First-principles data

* rhombohedral In₂GaS (R-3m): r2SCAN+rVV10 net magnetic moment 0.00 μB/atom
* tetragonal CuAl₂AsSe₂ (I-4m2): r2SCAN+rVV10 bulk modulus 76 GPa
* cubic MgHfF₆ (Fm-3m): r²SCAN density 4.18 g/cm³, energy above competing phases -10 meV/atom, cohesive energy 5.66 eV/atom
* trigonal strontium nickel niobate (P-3m1), (01-12) surface: r²SCAN surface energy 1.09 J/m2
* CaAl2Si2-type BaMg₂As₂: AFQMC on cohesion (with the RPA's size correction) cohesive energy by AFQMC 3.322 eV per atom, share of the cohesive energy that comes from correlation 40 %
* CaRuO4 (Pbcn), (111) surface: r²SCAN surface energy 0.47 J/m2
* BaZn(CO3)F2 (P63/m): HSE calculated least direct gap 7.21 eV
* FeC2O4·2H2O (C2/c): r²SCAN bulk modulus 28 GPa
* perovskite dysprosium orthogallate: derived from DFT (r2SCAN) (remark: 4f levels left out) band gap of the r2SCAN run from which G0W0 starts 4.78 eV
* monoclinic Y₅S₇ (C2/m): r²SCAN bulk modulus 82 GPa
* orthorhombic LuMnSn₂ (Pbam): r²SCAN (remark: the magnetic order is undecided) largest atomic moment 3.76 μB, magnetisation 0.00 T, size of the spin polarisation at Fermi level 0.00 %, lead of parallel spins over the best other order -2 meV per magnetic atom
* monoclinic Sm₃Co₂Ge₄ (C2/m): r²SCAN (remark: 4f moments left out) largest atomic moment 1.30 μB, magnetisation 0.00 T, size of the spin polarisation at Fermi level 0.00 %, lead of parallel spins over the best other order -36 meV per magnetic atom